First-principles data

Al2Se3 [Imm2, no. 44], (110) surface plane, 7.3 Å thin film by DFT-PBEsol -> ionization potential 6.2 eV
TlF [Pmmn], (010) surface, 8.9 Å film by WC -> ionization potential 5.6 eV
Mg2GeSiN4 [Pmn2_1, no. 31], (010) surface plane, 11.4 Å thin film by PBEsol+D3(BJ) -> ionization potential 4.2 eV
MgZn2S3 [Imm2, no. 44], (010) surface plane, 11.6 Å thin film by DFT (LDA) -> ionization potential 6.7 eV
MgLu2TiO6 [R-3, no. 148], (11-20) surface plane, 8.1 Å thin film by DFT-r2SCAN -> ionization potential 6.4 eV
ZrVS4 [Pc, no. 7], (010) surface plane, 18.1 Å thin film by DFT-r2SCAN -> ionization potential 5.5 eV
Al2SiS [I-42d, no. 122], (110) surface plane, 11.7 Å thin film by WC -> ionization potential 5.1 eV
GeBiSbTe4 [C2/m, no. 12], isolated sheet, 2-layer-thick film by HSE06@PBE -> ionization potential 4.9 eV
K2CdSbH [P2_1/m, no. 11], (010) surface plane, 7.2 Å thin film by DFT-r2SCAN -> ionization potential 3.5 eV
MoTe2 [P6_3mc, no. 186], isolated sheet, 3-layer-thick film by MS1 (remark: doubtful) -> ionization potential 4.9 eV [observed: MoTe2 (P63/mmc): ionisation energy 4.9 eV ((0001) face, photoemission)]
BeCdZnTe3 [P3m1, no. 156], (11-20) surface plane, 6.4 Å thin film by WC -> ionization potential 5.4 eV
MgGaAs [C2], (100) surface, 14.8 Å film by DFT-r2SCAN -> ionization potential 4.5 eV
Cs2In2As2O [C2/m, no. 12], (010) surface plane, 8.7 Å thin film by DFT-r2SCAN -> ionization potential 3.9 eV
Ba2Cu2Cd2S5 [C2/m, no. 12], (100) surface plane, 19.9 Å thin film by r2SCAN+SOC -> ionization potential 3.7 eV
B2CS [I-42d, no. 122], (110) surface plane, 10.2 Å thin film by DFT (LDA) -> ionization potential 5.4 eV
AgGaS2 [Pmn2_1, no. 31], (100) surface plane, 7.8 Å thin film by r2SCAN+rVV10 -> ionization potential 5.9 eV